Computed values

crystal & symmetry & method & result \\
\hline
NdRh3B & #221 & r2SCAN & rms displacement along one axis at 0 K (Nd) 0.032 Å; rms displacement along one axis at 0 K (Rh) 0.036 Å; rms displacement along one axis at 0 K (B) 0.059 Å \\
orthorhombic PRuZr & - & r2SCAN & rms displacement along one axis at 0 K (Zr) 0.035 Å; rms displacement along one axis at 0 K (Ru) 0.033 Å; rms displacement along one axis at 0 K (P) 0.044 Å \\
Sr3Sc(BO3)3 & R-3 & r2SCAN & rms displacement along one axis at 0 K (Sr) 0.040 Å; rms displacement along one axis at 0 K (Sc) 0.040 Å; rms displacement along one axis at 0 K (B) 0.053 Å; rms displacement along one axis at 0 K (O) 0.059 Å \\
K2B12H12 & Fm-3 & r2SCAN & rms displacement along one axis at 0 K (K) 0.072 Å; rms displacement along one axis at 0 K (B) 0.068 Å; rms displacement along one axis at 0 K (H) 0.140 Å \\
La2FeGeO6 & P-1 & r²SCAN+U & rms displacement along one axis at 0 K (La) 0.034 Å; rms displacement along one axis at 0 K (Fe) 0.039 Å; rms displacement along one axis at 0 K (Ge) 0.033 Å; rms displacement along one axis at 0 K (O) 0.060 Å \\
CrNb4S8 & P63/mmc & r2SCAN & rms displacement along one axis at 0 K (Cr) 0.041 Å; rms displacement along one axis at 0 K (Nb) 0.033 Å; rms displacement along one axis at 0 K (S) 0.045 Å \\
B$_6$GaO$_{18}$ScSr$_6$ & R$\bar{3}$, no. 148 & r2SCAN & rms displacement along one axis at 0 K (Sr) 0.040 Å; rms displacement along one axis at 0 K (Sc) 0.041 Å; rms displacement along one axis at 0 K (Ga) 0.036 Å; rms displacement along one axis at 0 K (B) 0.052 Å; rms displacement along one axis at 0 K (O) 0.058 Å \\
Ca$_6$Se$_5$ & C2/m, no. 12 & r²SCAN+rVV10 & rms displacement along one axis at 0 K (Ca) 0.053 Å; rms displacement along one axis at 0 K (Se) 0.043 Å \\
ZnBe3Se4 & P-43m & r2SCAN & rms displacement along one axis at 0 K (Zn) 0.045 Å; rms displacement along one axis at 0 K (Be) 0.069 Å; rms displacement along one axis at 0 K (Se) 0.039 Å \\
F3KMnO3P & #14 & r²SCAN+U & rms displacement along one axis at 0 K (K) 0.063 Å; rms displacement along one axis at 0 K (Mn) 0.042 Å; rms displacement along one axis at 0 K (P) 0.043 Å; rms displacement along one axis at 0 K (O) 0.062 Å; rms displacement along one axis at 0 K (F) 0.066 Å \\
Sr2VO4Cl & Pbcm & r2SCAN & rms displacement along one axis at 0 K (Sr) 0.042 Å; rms displacement along one axis at 0 K (V) 0.039 Å; rms displacement along one axis at 0 K (O) 0.061 Å; rms displacement along one axis at 0 K (Cl) 0.064 Å \\
FK$_5$O$_{16}$Pr$_4$Si$_4$ & I$\bar{4}$, no. 82 & r2SCAN & rms displacement along one axis at 0 K (K) 0.054 Å; rms displacement along one axis at 0 K (Pr) 0.032 Å; rms displacement along one axis at 0 K (Si) 0.041 Å; rms displacement along one axis at 0 K (O) 0.059 Å; rms displacement along one axis at 0 K (F) 0.068 Å \\
B$_4$FeO$_7$ & P2$_1$/m, no. 11 & r²SCAN+U & rms displacement along one axis at 0 K (Fe) 0.041 Å; rms displacement along one axis at 0 K (B) 0.048 Å; rms displacement along one axis at 0 K (O) 0.048 Å \\
Zn2As2O7 & C2/c & r2SCAN & rms displacement along one axis at 0 K (Zn) 0.044 Å; rms displacement along one axis at 0 K (As) 0.036 Å; rms displacement along one axis at 0 K (O) 0.062 Å \\
AlFeLa$_3$S$_7$ & P6$_3$, no. 173 & r2SCAN & rms displacement along one axis at 0 K (La) 0.038 Å; rms displacement along one axis at 0 K (Fe) 0.051 Å; rms displacement along one axis at 0 K (Al) 0.051 Å; rms displacement along one axis at 0 K (S) 0.053 Å \\
vacancy-ordered double perovskite Cl$_6$Cs$_2$Tc & - & r²SCAN+rVV10 & rms displacement along one axis at 0 K (Cs) 0.049 Å; rms displacement along one axis at 0 K (Tc) 0.042 Å; rms displacement along one axis at 0 K (Cl) 0.062 Å \\
Ag3TaSe2S2 & Cmm2 & r²SCAN+rVV10 & rms displacement along one axis at 0 K (Ag) 0.054 Å; rms displacement along one axis at 0 K (Ta) 0.034 Å; rms displacement along one axis at 0 K (Se) 0.047 Å; rms displacement along one axis at 0 K (S) 0.054 Å \\
corundum-type In$_2$O$_3$ & - & r2SCAN & rms displacement along one axis at 0 K (In) 0.032 Å; rms displacement along one axis at 0 K (O) 0.054 Å \\
K$_4$MnMo$_4$O$_{15}$ & P$\bar{3}$, no. 147 & r²SCAN+U & rms displacement along one axis at 0 K (K) 0.064 Å; rms displacement along one axis at 0 K (Mn) 0.046 Å; rms displacement along one axis at 0 K (Mo) 0.038 Å; rms displacement along one axis at 0 K (O) 0.066 Å \\
Ba$_2$NiS$_5$Zr & Cmc2$_1$, no. 36 & r²SCAN+rVV10 & rms displacement along one axis at 0 K (Ba) 0.040 Å; rms displacement along one axis at 0 K (Ni) 0.050 Å; rms displacement along one axis at 0 K (Zr) 0.042 Å; rms displacement along one axis at 0 K (S) 0.054 Å \\
AgCoO2 & P63/mmc & r²SCAN+U & rms displacement along one axis at 0 K (Ag) 0.036 Å; rms displacement along one axis at 0 K (Co) 0.032 Å; rms displacement along one axis at 0 K (O) 0.048 Å \\
NaNbO$_2$ & P6$_3$/mmc, no. 194 & r2SCAN & rms displacement along one axis at 0 K (Na) 0.056 Å; rms displacement along one axis at 0 K (Nb) 0.028 Å; rms displacement along one axis at 0 K (O) 0.050 Å \\
Cu$_2$F$_6$In & Pnnm, no. 58 & r2SCAN & rms displacement along one axis at 0 K (Cu) 0.049 Å; rms displacement along one axis at 0 K (In) 0.040 Å; rms displacement along one axis at 0 K (F) 0.069 Å \\
AgCu$_2$S$_4$Sb & I$\bar{4}$2m, no. 121 & r2SCAN & rms displacement along one axis at 0 K (Ag) 0.054 Å; rms displacement along one axis at 0 K (Cu) 0.056 Å; rms displacement along one axis at 0 K (Sb) 0.038 Å; rms displacement along one axis at 0 K (S) 0.054 Å \\
CaO$_4$Y$_2$ & Pnma, no. 62 & r2SCAN & rms displacement along one axis at 0 K (Ca) 0.051 Å; rms displacement along one axis at 0 K (Y) 0.035 Å; rms displacement along one axis at 0 K (O) 0.058 Å \\
Mg$_{14}$MnNiO$_{16}$ & Pmmm, no. 47 & r²SCAN+U & rms displacement along one axis at 0 K (Mg) 0.047 Å; rms displacement along one axis at 0 K (Ni) 0.037 Å; rms displacement along one axis at 0 K (Mn) 0.039 Å; rms displacement along one axis at 0 K (O) 0.051 Å \\
O$_6$PdSr$_3$Zn & R$\bar{3}$c, no. 167 & r2SCAN & rms displacement along one axis at 0 K (Sr) 0.038 Å; rms displacement along one axis at 0 K (Zn) 0.044 Å; rms displacement along one axis at 0 K (Pd) 0.029 Å; rms displacement along one axis at 0 K (O) 0.059 Å \\
LiN$_4$ReSr$_2$ & P2$_1$/m, no. 11 & r2SCAN & rms displacement along one axis at 0 K (Li) 0.084 Å; rms displacement along one axis at 0 K (Sr) 0.041 Å; rms displacement along one axis at 0 K (Re) 0.028 Å; rms displacement along one axis at 0 K (N) 0.060 Å \\
BaCaF2 & R-3m & r2SCAN & rms displacement along one axis at 0 K (Ba) 0.041 Å; rms displacement along one axis at 0 K (Ca) 0.059 Å; rms displacement along one axis at 0 K (F) 0.068 Å \\
BiO$_9$P$_3$ & P2$_1$/c, no. 14 & r2SCAN & rms displacement along one axis at 0 K (Bi) 0.032 Å; rms displacement along one axis at 0 K (P) 0.042 Å; rms displacement along one axis at 0 K (O) 0.063 Å \\
ordered Mg$_{0.5}$Zn$_{0.5}$O & R$\bar{3}$m, no. 166 & r2SCAN & rms displacement along one axis at 0 K (Mg) 0.048 Å; rms displacement along one axis at 0 K (Zn) 0.040 Å; rms displacement along one axis at 0 K (O) 0.053 Å \\
KCuHfSe2S & Cmcm & r2SCAN & rms displacement along one axis at 0 K (K) 0.065 Å; rms displacement along one axis at 0 K (Cu) 0.052 Å; rms displacement along one axis at 0 K (Hf) 0.035 Å; rms displacement along one axis at 0 K (Se) 0.042 Å; rms displacement along one axis at 0 K (S) 0.050 Å \\